DFT results

trigonal Ga2Mo3TaC2 (No. 156) was studied in DFT (r2SCAN), where its shear modulus μ equals 102 GPa, its tensile modulus equals 262 GPa, its Poisson's ratio (μ) equals 0.28, its crystal density equals 9.72 g/cm3, its inverse volume compressibility equals 201 GPa and its universal anisotropic index equals 0.89.